First-principles data

Q: What does ωB97X-D3(BJ) give for the bimolecular gas-phase exchange IrF6 + In(CH3)3 → Ir(CH3)F5 + In(CH3)2F?
A: The transition-state entropy at 298 K and 1 bar (relative to the separated reactants, quartet path, step 2 of 2) is -152.9 J/(mol K) and the zero-point contribution to the transition-state enthalpy (relative to the separated reactants, quartet path, step 2 of 2) is 0.7 kJ/mol.

Q: What does ωB97X-D3(BJ) give for the bimolecular gas-phase exchange WOCl4 + Ga(CH3)3 → WO(CH3)Cl3 + Ga(CH3)2Cl?
A: The transition-state entropy at 298 K and 1 bar (relative to the separated reactants, singlet path, step 2 of 2) is -188.5 J/(mol K) and the zero-point contribution to the transition-state enthalpy (relative to the separated reactants, singlet path, step 2 of 2) is 7.1 kJ/mol.

Task: estimate the ωB97X-D3(BJ) result for the homogeneous gas reaction in which Pt(PF3)3 oxidatively adds HI to afford PtHI(PF3)3.
Answer: transition-state entropy at 298 K and 1 bar (relative to the separated reactants, singlet path) -136.3 J/(mol K) and zero-point contribution to the transition-state enthalpy (relative to the separated reactants, singlet path) 1.4 kJ/mol

Q: What does ωB97X-D3(BJ) give for the gas-phase ligand exchange Ru(EtCp)(dmpd) + AlCl3 → Ru(dmpd)Cl + Al(EtCp)Cl2 (dmpd: 2,4-dimethylpentadienyl)?
A: The transition-state entropy at 298 K and 1 bar (relative to the separated reactants, singlet path, step 1 of 2) is -187.9 J/(mol K) and the zero-point contribution to the transition-state enthalpy (relative to the separated reactants, singlet path, step 1 of 2) is 0.8 kJ/mol.

Task: estimate the ωB97X-D3(BJ) result for the gas-phase reaction Si(CH3)2(N(CH3)2)2 + Si(NH2)(OSiH3)3 → Si(CH3)2(NH2)(N(CH3)2) + Si(OSiH3)3(N(CH3)2) (second reactant: a molecular model of an amino group on oxide; surface modeled: silicon oxynitride).
Answer: transition-state entropy at 298 K and 1 bar (relative to the separated reactants, singlet path) -286.2 J/(mol K) and zero-point contribution to the transition-state enthalpy (relative to the separated reactants, singlet path) 20.8 kJ/mol

Task: estimate the ωB97X-D3(BJ) result for the bimolecular gas-phase exchange RuH2Cl2 + SiH4 → RuH3Cl + SiH3Cl.
Answer: transition-state entropy at 298 K and 1 bar (relative to the separated reactants, singlet path, step 2 of 2) -156.6 J/(mol K) and zero-point contribution to the transition-state enthalpy (relative to the separated reactants, singlet path, step 2 of 2) 12.9 kJ/mol

Q: What does ωB97X-D3(BJ) give for the gas-phase protolysis PtF6 + HCl → PtClF5 + HF?
A: The transition-state entropy at 298 K and 1 bar (relative to the separated reactants, triplet path, step 1 of 2) is -97.6 J/(mol K) and the zero-point contribution to the transition-state enthalpy (relative to the separated reactants, triplet path, step 1 of 2) is 1.8 kJ/mol.

Task: estimate the ωB97X-D3(BJ) result for vapor-phase BCl3 addition to VOCl3 producing V(BCl2O)Cl4.
Answer: transition-state entropy at 298 K and 1 bar (relative to the separated reactants, singlet path, step 2 of 2) -176.8 J/(mol K) and zero-point contribution to the transition-state enthalpy (relative to the separated reactants, singlet path, step 2 of 2) 2.6 kJ/mol

Q: What does ωB97X-D3(BJ) give for the gas-phase ligand exchange ReF6 + AlCl3 → ReClF5 + AlCl2F?
A: The transition-state entropy at 298 K and 1 bar (relative to the separated reactants, doublet path, step 1 of 2) is -164.6 J/(mol K) and the zero-point contribution to the transition-state enthalpy (relative to the separated reactants, doublet path, step 1 of 2) is 6.8 kJ/mol.